First-principles data

Formula  System  Functional  Remark  Result
Cl-passivated Si(001)-2×1  band of the Ge-Cl stretch of Cl bonded to Ge (one mode per cell) at the reacting site before the step H(g) + Cl* → HCl(g) (at a surface Ge atom next to Si), 2.4 nm² cell  PBEsol  not checked against measurements; rough, from few k-points  IR intensity per cell summed over both in-plane directions 16 km/mol
α-cristobalite SiO2(101) with 4.9 single silanols per nm²  band of the Si-O stretch of OH bonded to Si (mixed with the bend of OH bonded to Si; motion of the slab's own bonds; 2 modes per cell) at the reacting site before the step Mo(CO)6 → Mo(CO)5* + CO, 1.6 nm² cell  rev-vdW-DF2  not checked against measurements  infrared band strength per cell for out-of-plane polarisation 180 km/mol